First-principles data

Within SCAN, tetragonal ordered Zn0.5Hg0.5Te in #115 (remark: doubtful: it includes the strain energy of another functional's geometry) is found to have an energy of mixing from HgTe and ZnTe in the F-43m structure of 11.91 meV/atom.